Computed values

GaZr2 [I4/mcm, no. 140], neutral Zr-on-Ga antisite (Zr_Ga), 24-atom simulation cell, Zr-rich chemical potentials | PBE (remark: doubtful: it includes the strain energy of another functional's geometry) | formation enthalpy 0.69 eV
BiSb3Se2Te4 [Cm], neutral Sb vacancy (site 1 of 3), 30-atom cell, from the pure elements | SevenNet-l3i5+D3(BJ) (machine-learned potential) | formation enthalpy 1.05 eV
chalcopyrite AlCuS2, neutral Cu interstitial (Cu_i), 32 atoms per supercell, pure elements as reference | SevenNet-0 (machine-learned potential) | formation enthalpy 1.77 eV
SnGe4Te5 [Cm, no. 8], neutral Sn-on-Ge antisite (Sn_Ge) (site 2 of 4), 30 atoms per supercell, pure elements as reference | PET-OMat-S (machine-learned potential) | formation enthalpy -0.34 eV